Computed values

* rhombohedral Au13Co7Mg3O26Pt3 (space group R3, no. 146), temperature: 300, grain: 50: Boltzmann equation in PET-MAD, on a structure that the potential relaxed and DFT didn't mean phonon thermal conductivity κph at 300 K from the Peierls-Boltzmann equation with a learned interatomic potential 14.11 W m-1 K-1, κL along the highest-κL direction (BTE, MLIP, 300 K) 17.95 W m-1 K-1, lowest directional lattice thermal conductivity at 300 K from the Boltzmann transport equation with a machine-learning interatomic potential 12.19 W m-1 K-1, lattice thermal conductivity anisotropy ratio κ_max/κ_min at 300 K (BTE, machine-learned potential) 1.47, κL,avg (300 K, isotopically pure, BTE, MLIP) 14.17 W m-1 K-1, average phonon linewidth-to-frequency ratio at 300 K from the Boltzmann transport equation with a machine-learned interatomic potential 0.60 %
* Ga3AlTeSe3 (space group P3m1): r2SCAN+D4 crystallographic density Dx 4.76 g/cm³, formation energy with respect to competing phases 40 meV/atom
* tetragonal Cu2MgSi2 (103) surface (space group I4/mmm, no. 139): DFT-PBEsol surface energy γ 1.2 J/m2
* orthorhombic AsCoTe (001) surface (space group Pbca, no. 61), no spin: r2SCAN+rVV10 work function Φ 4.8 eV
* trigonal BeMg19Se20 (space group P3m1, no. 156), gap: G0W0, wavelength: 589, thickness: 500: r2SCAN with independent particles and G0W0's gap, at long wavelengths static refractive index in the independent-particle approximation 2.31, zero-frequency birefringence at the independent-particle level 0.015
* hexagonal Ca2Si (dicalcium silicide) (space group P63/mmc, no. 194): HSE06+D3 calculated bandgap 0.7 eV [lab value: Ca2Si (Pnma): band gap 0.9 eV (298 K)]
* hexagonal RbMgH3 (rubidium magnesium hydride) (space group P63/mmc, no. 194), temperature: 300: Boltzmann equation in r2SCAN lattice thermal conductivity anisotropy κ_max/κ_min at 300 K (r2SCAN) 12.3, r2SCAN average phonon linewidth-to-frequency ratio at 300 K 5.1 %, ratio of coherence conductivity κc to total lattice thermal conductivity κL at 300 K (BTE with the r2SCAN functional) 3.00 %
* monoclinic AlC4N14NaOSi6 (space group P21, no. 4): DFT (r2SCAN) bulk modulus K 61 GPa
* tetragonal Pb4SrTe5 (space group I4/m, no. 87): r2SCAN+rVV10 crystallographic density Dx 7.38 g/cm³, formation energy with respect to competing phases 9 meV/atom, cohesive energy per atom 3.46 eV atom⁻¹
* CuRu2O4 (space group Fd-3m), double counting: following, bands: r2scan, kelvin: 600: r2SCAN+DMFT at 600 K, paramagnetic, with an assumed rate for phonons DMFT-calculated specific electrical resistance at 600 K 186 μΩ cm
* orthorhombic B4Co7Zn (001) surface (space group Pmm2, no. 25): DFT (r2SCAN) surface energy γ 1.6 J/m2
* YWB4 (space group Pbam), temperature: 300: Boltzmann equation in the hybrid HSE06 mean phonon thermal conductivity at 300 K from Boltzmann transport with the HSE06 hybrid functional 48.39 W m-1 K-1, HSE06 Boltzmann-transport lattice thermal conductivity κl along the poorest-conducting direction at 300 K 38.93 W m-1 K-1, lattice thermal conductivity anisotropy ratio κ_max/κ_min at 300 K (BTE, HSE06) 1.62, phonon ⟨Γ/ω⟩ at 300 K (HSE06, BTE) 0.34 %, fractional contribution of the wave-like channel to κph at T = 300 K (BTE, HSE06 force constants) 0.49 %
* tetragonal BaGe2Pd2 (space group I4/mmm, no. 139): DFT-PBEsol magnetic moment per atom 0.0 μB/atom
* hexagonal Hf3Te4 (11-20) surface (space group P63/m, no. 176): r2SCAN+rVV10 surface energy γ 0.8 J/m2
* monoclinic Mn2NaO12Pb2V3 (space group C2/c, no. 15): r2SCAN+U volume 14 Å³ per atom
* Ca2TiNbO6 (space group R3): DFT (r2SCAN) (remark: the magnetic order is undecided) largest site-resolved magnetic moment 0.60 Bohr magnetons, saturation magnetization 0.09 T, ferromagnetic stabilization energy relative to the lowest competing magnetic order 1 meV per magnetic atom
* CoNiBe6 (space group P4/mmm): DFT (r2SCAN) bulk modulus K 154 GPa
* hexagonal yttrium indium oxide (space group P63cm, no. 185): DFT (r2SCAN) calculated direct band gap 2.86 eV
* beta-silicon triboride: r2SCAN+rVV10 crystallographic density Dx 2.47 g/cm³, cohesive energy per atom 5.97 eV atom⁻¹ [lab value: density 2.52 g/cm³ (orthorhombic)]
* rhombohedral MgTe2Zn (space group R3m, no. 160): r2SCAN+rVV10 bulk modulus K 44 GPa
* monoclinic Na3O7W2 (space group P21/c, no. 14): r2SCAN+rVV10 calculated bandgap 0.0 eV
* orthorhombic Fe5Si3 (space group Cmmm, no. 65): revTPSS largest site-resolved magnetic moment 2.60 Bohr magnetons, saturation magnetization 0.57 T, absolute spin polarisation at the Fermi level 95 %, ferromagnetic stabilization energy relative to the lowest competing magnetic order 26 meV per magnetic atom [lab value: Fe5Si3 (Mn5Si3 type, P63/mcm): ordered moment 1.05 μB (for Fe, one of two inequivalent Fe sites); Fe5Si3 (P63/mcm): saturation magnetisation 0.75 T]
* hexagonal MgMo3O8Sr (10-10) surface (space group P63mc, no. 186): r2SCAN+U (remark: may be polar) surface energy γ 1.2 J/m2
* tetragonal MgNNa4 (space group P4/nmm, no. 129): DFT (r2SCAN) bulk modulus K 15 GPa
* TiMoC2 (space group P63/mmc): DFT (r2SCAN) crystallographic density Dx 6.91 g/cm³, formation energy with respect to competing phases -5 meV/atom, cohesive energy per atom 7.01 eV atom⁻¹, DOS at the Fermi level 0.08 per eV per atom
* V2SiO5 (space group P-1): r2SCAN+U bulk modulus K 161 GPa
* YIn11N12 (space group P3m1): r2SCAN+rVV10 volume 15 Å³ per atom
* Heusler-type trimanganese silicide: DFT (r2SCAN) calculated bandgap 0.0 eV [lab value: band gap 0 eV (metallic, no gap)]
* hexagonal B4ReTa (space group P-6m2, no. 187): DFT (r2SCAN) crystallographic density Dx 11.76 g/cm³, formation energy with respect to competing phases 182 meV/atom, cohesive energy per atom 7.13 eV atom⁻¹, DOS at the Fermi level 0.19 per eV per atom
* cubic Ag3Ge3P6Sn2 (space group I-43m, no. 217): r2SCAN+rVV10 formation enthalpy -0.1 eV atom⁻¹
* weberite-type O7TaY3 (space group C2221, no. 20): hybrid DFT (HSE06) phonon thermal conductivity along a at 300 K from the BTE with HSE06 force constants 2.46 W m-1 K-1, lattice thermal conductivity κb at 300 K from HSE06 BTE calculations 2.59 W m-1 K-1, c-axis κl at T = 300 K obtained by solving the BTE at the HSE06 level 3.60 W m-1 K-1, Λ50 at 300 K (phonon BTE, HSE06) 23.2 nm, κL,avg (300 K, isotopically pure, BTE, HSE06) 2.88 W m-1 K-1, 4-phonon scattering normalised by total scattering for heat-transporting modes at 300 K (phonon Boltzmann equation, HSE06 hybrid DFT) 13.3 %
* rhombohedral Dy6O12Re (space group R-3, no. 148): DFT (r2SCAN) (remark: 4f moments left out; the magnetic order is undecided) magnetic moment per atom 0.1 μB/atom